First-principles data

A S-for-O substitution (S_O) in monoclinic Nb2P4O15 (P21, #4) (2a (0.16, 0.21, 0.32), allowed μi giving the lowest defect ΔHf) was studied in r2SCAN with HSE06 band edges (remark: further charges may be stable), where its formation energy at the VBM for charge state +4 equals -7.58 eV, its formation energy at the VBM for charge state +3 equals -6.84 eV, its formation energy at the VBM for charge state +2 equals -5.20 eV, its formation energy at the VBM for charge state +1 equals -2.25 eV and its formation energy at the VBM for charge state 0 equals 0.27 eV.